magnesium- and zirconium-codoped wurtzite GaN, with 16.7% and 16.7% of cation sites occupied, respectively, (0001) thin film under +2% biaxial strain, one quasirandom Ga₃₂Mg₈Zr₈N₄₈ supercell
functional: GGA-PBEsol
remark: not checked against measurements
a lattice parameter: 3.355 Å
c: 5.115 Å

Al₀.₇₅Sc₀.₂₅N with 8.33% cation-site Ga doping in the layered-hexagonal (h-BN-type) phase, layers held planar, Al₃₂Sc₁₂Ga₄N₄₈ SQS supercell, one configuration, coherent with wurtzite (0001) at +2% biaxial strain
functional: r²SCAN+rVV10
remark: not checked against measurements
a lattice parameter: 3.288 Å
c: 4.416 Å